First-principles data

crystal; system; theory; remark; result
non-crystalline Se-S-Ge (33 at.% S and 10 at.% Ge, balance Se); -; r2SCAN meta-GGA; a learned potential made the glass; static dielectric constant 6.614
non-crystalline Zr-Ti-O (cation ratio Zr:Ti = 70:30); -; r2SCAN+rVV10; "a learned potential made the glass; this method failed its lab check; its conductivities tend to be low"; "Allen-Feldman thermal conductivity (100 K) 0.502 W/(m K); Allen-Feldman thermal conductivity (150 K) 0.733 W/(m K); Allen-Feldman thermal conductivity (200 K) 0.899 W/(m K); Allen-Feldman thermal conductivity (250 K) 1.02 W/(m K); Allen-Feldman thermal conductivity (400 K) 1.20 W/(m K); Allen-Feldman thermal conductivity (500 K) 1.25 W/(m K)"
non-crystalline Hf-Ti-O (cation ratio Hf:Ti = 71:29); -; r2SCAN+rVV10; "a learned potential made the glass; this method failed its lab check; its conductivities tend to be low"; "Allen-Feldman thermal conductivity (100 K) 0.397 W/(m K); Allen-Feldman thermal conductivity (150 K) 0.564 W/(m K); Allen-Feldman thermal conductivity (200 K) 0.694 W/(m K); Allen-Feldman thermal conductivity (250 K) 0.792 W/(m K); Allen-Feldman thermal conductivity (400 K) 0.953 W/(m K); Allen-Feldman thermal conductivity (500 K) 1.00 W/(m K)"
non-crystalline Te-Ge-Sb-As (36 at.% Ge, 16 at.% Sb and 8 at.% As, balance Te); -; a learned potential; -; "density 5.527 g/cm³; number density 32.421 atoms/nm³; mean coordination 3.175"
amorphous ZrO2; interstitial Cl; HSE06 hybrid DFT; "this method missed its lab check; a learned potential made the glass; only 3 of 6 sites gave a value"; standard deviation over sites of the vertical level above valence band (charge +1 to 0) 0.26 eV
non-crystalline Te-Sn-Sb (13 at.% Sn and 8 at.% Sb, balance Te); -; r2SCAN+rVV10; "a learned potential made the glass; its conductivities tend to be high"; "Cahill-Pohl minimum thermal conductivity at 300 K 0.23 W/(m K); Cahill-Pohl minimum thermal conductivity at high temperature 0.24 W/(m K); longitudinal speed of sound 2.24 km/s; transverse speed of sound 1.18 km/s"
amorphous Ti59Mo27Pd14; -; r2SCAN meta-GGA; a learned potential made the glass; "harmonic heat capacity (100 K) 0.224 J/(g K); harmonic heat capacity (150 K) 0.286 J/(g K); harmonic heat capacity (200 K) 0.315 J/(g K); harmonic heat capacity (250 K) 0.330 J/(g K); harmonic heat capacity (300 K) 0.339 J/(g K); harmonic heat capacity (400 K) 0.349 J/(g K)"
non-crystalline Te-S-P (35 at.% S and 15 at.% P, balance Te); -; r2SCAN+rVV10; a learned potential made the glass; density 4.25 g/cm³
amorphous La2O3; Tl on La's site, mean over sites; HSE06 hybrid DFT; "this method missed its lab check; a learned potential made the glass"; "vertical level above valence band (charge -1 to -2) 3.04 eV; vertical level below conduction band (charge -1 to -2) 1.72 eV; vertical level above valence band (charge -2 to -1) 0.43 eV; vertical level below conduction band (charge -2 to -1) 4.33 eV"
amorphous C63Si16H14N7 at 2.438 g/cm³; -; r2SCAN+rVV10; "a learned potential made the glass; this method failed its lab check; its conductivities tend to be low"; "Allen-Feldman thermal conductivity (100 K) 0.429 W/(m K); Allen-Feldman thermal conductivity (150 K) 0.711 W/(m K); Allen-Feldman thermal conductivity (200 K) 0.947 W/(m K); Allen-Feldman thermal conductivity (250 K) 1.14 W/(m K); Allen-Feldman thermal conductivity (400 K) 1.49 W/(m K); Allen-Feldman thermal conductivity (500 K) 1.63 W/(m K)"
non-crystalline tantalum aluminum hafnium oxide (Al/(Ta+Al+Hf) = 0.27, Hf/(Ta+Al+Hf) = 0.08); -; r2SCAN+rVV10; a learned potential made the glass; "mean Born charge (Al) 3.15 e; mean Born charge (Hf) 5.21 e; mean Born charge (O) -2.30 e; mean Born charge (Ta) 5.79 e"
amorphous Sn51Ga30Hf19 oxide; -; r2SCAN+rVV10; a learned potential made the glass; "harmonic heat capacity (100 K) 0.151 J/(g K); harmonic heat capacity (150 K) 0.227 J/(g K); harmonic heat capacity (200 K) 0.288 J/(g K); harmonic heat capacity (250 K) 0.334 J/(g K); harmonic heat capacity (300 K) 0.368 J/(g K); harmonic heat capacity (400 K) 0.411 J/(g K)"